{"compound": "TiN(111), with a full layer of O in the places of the next N, after adsorbing 3.2 F per nm²", "system": "reaction F(g) → F(surface), 0.93 nm² cell", "method": "RPBE//r2SCAN+rVV10", "remark": "not checked against measurements; a rebuilt layer, which a real surface needn't reach", "mean reaction energy between zero coverage and this coverage [eV]": -5.06}
{"compound": "initially bare Mo(100), after adsorbing 20.2 Cl per nm²", "system": "reaction 1/2 Cl2(g) → Cl(surface), 0.79 nm² cell", "method": "rev-vdW-DF2//r2SCAN+rVV10", "remark": "r2SCAN+rVV10 missed its lab check; a rebuilt layer, which a real surface needn't reach; its electronic state is in doubt; r2SCAN+rVV10's magnetism here may be an artefact", "mean reaction energy between zero coverage and this coverage [eV]": -1.80, "coverage-averaged reaction energy, 15.2 nm⁻² → this coverage [eV]": -0.72}
{"compound": "F-bearing a-SiO2 in a rearranged geometry after 1:2 exchange of O for F at 0.7 O sites/nm²", "system": "reaction O(surface) + F2(g) → 2 F(surface) + 1/2 O2(g), 1.45 nm² cell", "method": "r2SCAN+rVV10", "remark": "not checked against measurements; one patch of a glass that a learned potential made", "mean reaction energy between zero coverage and this coverage [eV]": -4.50}
{"compound": "hydroxylated bixbyite In2O3(111), with 3.4 bridging OH per nm², after replacing 0.6 OH per nm² by F", "system": "reaction OH(surface) + HF(g) → F(surface) + H2O(g), 1.78 nm² cell", "method": "r2SCAN+rVV10", "remark": "not checked against measurements", "mean reaction energy between zero coverage and this coverage [eV]": -0.41}
{"compound": "hydroxylated monoclinic ZrO2 (-111) slab, 4.5 bridging OH per nm², 1.5 OH per nm² replaced by Cl", "system": "reaction OH(surface) + 1/2 Cl2(g) → Cl(surface) + 1/2 O2(g) + 1/2 H2(g), 1.33 nm² cell", "method": "HSE06//r2SCAN+rVV10", "remark": "not checked against measurements", "mean reaction energy between zero coverage and this coverage [eV]": 1.01}
{"compound": "initially bare Al(111), after adsorbing 21.8 H per nm²", "system": "reaction 1/2 H2(g) → H(surface), 0.83 nm² cell", "method": "r2SCAN+rVV10", "remark": "this method missed its lab check; a rebuilt layer, which a real surface needn't reach", "mean reaction energy between zero coverage and this coverage [eV]": 0.05, "coverage-averaged reaction energy, 14.5 nm⁻² → this coverage [eV]": 0.01}
{"compound": "reconstruction of the clean β-phase Si3N4 (0001) face, with 4.0 N removed per nm² and 3 Cl put in place of each", "system": "reaction N(surface) + 3 HCl(g) → 3 Cl(surface) + NH3(g), 1.50 nm² cell", "method": "RPBE//r2SCAN+rVV10", "remark": "not checked against measurements; a rebuilt layer, which a real surface needn't reach; its edge-sharing tetrahedra may be unusually reactive", "mean reaction energy between zero coverage and this coverage [eV]": -2.50, "coverage-averaged reaction energy, 2.7 nm⁻² → this coverage [eV]": 0.64}
{"compound": "germanium (100) surface, initially bare with p(2×2) buckled dimers, with 6.3 × 10¹⁴ H atoms/cm² adsorbed", "system": "reaction 1/2 H2(g) → H(surface), 1.28 nm² cell", "method": "HSE06//r2SCAN+rVV10", "remark": "r2SCAN+rVV10 missed its lab check on metals", "mean reaction energy between zero coverage and this coverage [eV]": -0.65, "coverage-averaged reaction energy, 4.7 nm⁻² → this coverage [eV]": -0.69}
{"compound": "initially unpassivated copper (110) surface with fluorine adsorbed to an areal density of 2.8 atoms/nm²", "system": "reaction F(g) → F(surface), 0.72 nm² cell", "method": "r2SCAN+rVV10", "remark": "this method missed its lab check", "mean reaction energy between zero coverage and this coverage [eV]": -4.32}
{"compound": "HF/Y2O3(111) (bixbyite phase, coverage 0.5 nm⁻², clean starting surface)", "system": "reaction HF(g) → HF(surface, split or whole), 1.94 nm² cell", "method": "r2SCAN+rVV10", "remark": "not checked against measurements", "mean reaction energy between zero coverage and this coverage [eV]": -3.07}
{"compound": "Cl-decorated MoS2 single layer, 11.5 Cl adatoms per nm²", "system": "reaction 1/2 Cl2(g) → Cl(surface), 1.40 nm² cell", "method": "rev-vdW-DF2//r2SCAN+rVV10", "remark": "not checked against measurements; a rebuilt layer, which a real surface needn't reach", "mean reaction energy between zero coverage and this coverage [eV]": 0.01, "coverage-averaged reaction energy, 8.6 nm⁻² → this coverage [eV]": -0.21}
{"compound": "Si(110), with one H on each top Si atom, after adsorbing 6.4 H per nm²", "system": "reaction 1/2 H2(g) → H(surface), 1.25 nm² cell", "method": "HSE06//r2SCAN+rVV10", "remark": "r2SCAN+rVV10 missed its lab check on metals; a rebuilt layer, which a real surface needn't reach", "mean reaction energy between zero coverage and this coverage [eV]": 0.04, "coverage-averaged reaction energy, 4.8 nm⁻² → this coverage [eV]": -0.04}
{"compound": "initially unpassivated ruthenium (10-10) surface with oxygen adsorbed to an areal density of 8.7 atoms/nm²", "system": "reaction O(g) → O(surface), 0.92 nm² cell", "method": "rev-vdW-DF2//r2SCAN+rVV10", "remark": "r2SCAN+rVV10 missed its lab check; r2SCAN+rVV10's magnetism here may be an artefact", "mean reaction energy between zero coverage and this coverage [eV]": -5.84}
{"compound": "hydroxylated m-HfO2(-111) (2.3 nm⁻² terminal OH, 2.3 nm⁻² bridging OH) with 4.6 nm⁻² adsorbed HF", "system": "reaction HF(g) → HF(surface, split or whole), 1.31 nm² cell", "method": "RPBE//r2SCAN+rVV10", "remark": "not checked against measurements; a rebuilt layer, which a real surface needn't reach", "mean reaction energy between zero coverage and this coverage [eV]": -1.22, "coverage-averaged reaction energy, 3.1 nm⁻² → this coverage [eV]": -1.29}
{"compound": "initially bare wurtzite-structure ZnO(10-10) in which each of 6.0 O per nm² has been replaced by 2 F", "system": "reaction O(surface) + 2 HF(g) → 2 F(surface) + H2O(g), 1.34 nm² cell", "method": "HSE06//r2SCAN+rVV10", "remark": "not checked against measurements", "mean reaction energy between zero coverage and this coverage [eV]": -1.69, "coverage-averaged reaction energy, 4.5 nm⁻² → this coverage [eV]": -2.46}
{"compound": "hydroxylated (001) surface of anatase TiO2, carrying 4.7 terminal OH per nm², with 4.7 HCl per nm² adsorbed", "system": "reaction HCl(g) → HCl(surface, split or whole), 1.28 nm² cell", "method": "rev-vdW-DF2//r2SCAN+rVV10", "remark": "not checked against measurements", "mean reaction energy between zero coverage and this coverage [eV]": -0.88, "coverage-averaged reaction energy, 3.1 nm⁻² → this coverage [eV]": -0.78}
{"compound": "hydroxylated α-phase Al2O3(0001) with 15.3 bridging OH per nm², after adsorbing 0.7 HCl per nm²", "system": "reaction HCl(g) → HCl(surface, split or whole), 1.37 nm² cell", "method": "RPBE//r2SCAN+rVV10", "remark": "not checked against measurements", "mean reaction energy between zero coverage and this coverage [eV]": -0.53}
{"compound": "Si0.5Ge0.5(100)-2×1 with one H per dimer atom, post-replacement of 4.9 H/nm² with F", "system": "reaction H(surface) + HF(g) → F(surface) + H2(g), 1.23 nm² cell", "method": "(RPA+rSE)@PBEsol//r2SCAN+rVV10", "remark": "r2SCAN+rVV10 missed its lab check on metals; a rebuilt layer, which a real surface needn't reach; one random arrangement of the alloy", "mean reaction energy between zero coverage and this coverage [eV]": -0.94}
{"compound": "initially bare InP(110), after adsorbing 20.4 F per nm²", "system": "reaction F(g) → F(surface), 1.47 nm² cell", "method": "HSE06//r2SCAN+rVV10", "remark": "r2SCAN+rVV10 missed its lab check on metals; a rebuilt layer, which a real surface needn't reach", "mean reaction energy between zero coverage and this coverage [eV]": -4.09}
{"compound": "amorphous InGaZnO4 with 1.7 oxygen atoms per nm² of its clean surface exchanged for fluorine at 2 F per O", "system": "reaction O(surface) + 2 HF(g) → 2 F(surface) + H2O(g), 1.16 nm² cell", "method": "(RPA+rSE)@PBEsol//r2SCAN+rVV10", "remark": "not checked against measurements; one patch of a glass that a learned potential made", "mean reaction energy between zero coverage and this coverage [eV]": -2.03}
{"compound": "F/NiAl(110) with 8.7 F atoms nm⁻² adsorbed on the originally clean surface", "system": "reaction 1/2 F2(g) → F(surface), 0.92 nm² cell", "method": "RPBE//r2SCAN+rVV10", "remark": "r2SCAN+rVV10 missed its lab check; a rebuilt layer, which a real surface needn't reach", "mean reaction energy between zero coverage and this coverage [eV]": -3.81, "coverage-averaged reaction energy, 4.3 nm⁻² → this coverage [eV]": -4.03}
{"compound": "AlN(10-10), with one F on each top Al and one H on each top N, after replacing 6.5 N per nm² by 3 F each", "system": "reaction N(surface) + 3 HF(g) → 3 F(surface) + NH3(g), 0.93 nm² cell", "method": "RPBE//r2SCAN+rVV10", "remark": "not checked against measurements; a rebuilt layer, which a real surface needn't reach", "mean reaction energy between zero coverage and this coverage [eV]": -2.63, "coverage-averaged reaction energy, 4.3 nm⁻² → this coverage [eV]": -3.63}
{"compound": "S/RuAl(110) with 8.0 S atoms nm⁻² adsorbed on the originally clean surface", "system": "reaction 1/2 S2(g) → S(surface), 1.00 nm² cell", "method": "r2SCAN+rVV10", "remark": "this method missed its lab check; r2SCAN+rVV10's magnetism here may be an artefact", "mean reaction energy between zero coverage and this coverage [eV]": -2.85, "coverage-averaged reaction energy, 4.0 nm⁻² → this coverage [eV]": -2.51}
{"compound": "hydroxylated β-Ga2O3(010) slab with initial terminal and bridging OH densities of 5.8 and 5.8 nm⁻², respectively, and F in place of 5.8 OH per nm²", "system": "reaction OH(surface) + HF(g) → F(surface) + H2O(g), 1.37 nm² cell", "method": "r2SCAN+rVV10", "remark": "not checked against measurements", "mean reaction energy between zero coverage and this coverage [eV]": -0.30, "coverage-averaged reaction energy, 2.9 nm⁻² → this coverage [eV]": -0.19}
{"compound": "initially unpassivated iridium (100) surface with hydrogen adsorbed to an areal density of 27.2 atoms/nm²", "system": "reaction 1/2 H2(g) → H(surface), 1.18 nm² cell", "method": "RPBE//r2SCAN+rVV10", "remark": "r2SCAN+rVV10 missed its lab check", "mean reaction energy between zero coverage and this coverage [eV]": -0.30, "coverage-averaged reaction energy, 20.4 nm⁻² → this coverage [eV]": 0.04}